Simulation summary

r²SCAN+rVV10 run on C2H6N8O3 [P-1] finished: CBM effective mass = 6.50 m0
r2SCAN run on monoclinic KTlSO4 [#11] finished: CBM effective mass = 1.00 m0
r2SCAN run on trigonal GdMgCuAs2 [#156] finished: CBM effective mass = 0.62 m0
r²SCAN+U run on Ba2BiFeO5 [Cmc21] finished: CBM effective mass = 19.00 m0
r²SCAN+rVV10 run on triclinic C22H14N8O14 [#2] finished: CBM effective mass = 11.00 m0
r2SCAN run on orthorhombic BiIn2SbO8 [#65] finished: CBM effective mass = 0.18 m0
r2SCAN run on monoclinic CuInZrS3 [#11] finished: CBM effective mass = 0.98 m0
r2SCAN run on Nd2Zr2O7 [Fd-3m] finished: CBM effective mass = 0.86 m0
r2SCAN run on Ba3SeO6 [R-3] finished: CBM effective mass = 0.64 m0
r²SCAN+rVV10 run on tetragonal HgBr [#139] finished: CBM effective mass = 0.36 m0
r²SCAN+rVV10 run on monoclinic K2PmSmSe4 [#10] finished: CBM effective mass = 0.54 m0
r2SCAN run on monoclinic NaInP2O7 [#5] finished: CBM effective mass = 0.48 m0
r2SCAN run on hexagonal Rb3Ta3O6(BO3)2 [#189] finished: CBM effective mass = 0.61 m0
r²SCAN+U run on MgCoCr4O8 [F-43m] finished: CBM effective mass = 2.70 m0
r2SCAN run on rhombohedral Zn2Ti3O8 [#166] finished: CBM effective mass = 0.97 m0
r²SCAN+rVV10 run on orthorhombic FrMnCmSe3 [#63] finished: CBM effective mass = 3.70 m0
r2SCAN run on tetragonal Na6CuF8 [#139] finished: CBM effective mass = 17.00 m0
r2SCAN run on tetragonal KAg2AsO4 [#121] finished: CBM effective mass = 0.34 m0
r2SCAN run on Tutton salt Tl2Zn(SeO4)2·6H2O finished: CBM effective mass = 1.20 m0
r²SCAN+U run on monoclinic Sr2MnNpO6 [#14] finished: CBM effective mass = 6.50 m0
r²SCAN+rVV10 run on orthorhombic Sr2CaBi2 [#72] finished: CBM effective mass = 0.15 m0
r²SCAN+rVV10 run on triclinic KLaVS4 [#2] finished: CBM effective mass = 3.80 m0
r²SCAN+rVV10 run on tetragonal Hg2GeS4 [#121] finished: CBM effective mass = 0.20 m0
r²SCAN+rVV10 run on orthorhombic TlAmBr3 [#63] finished: CBM effective mass = 0.39 m0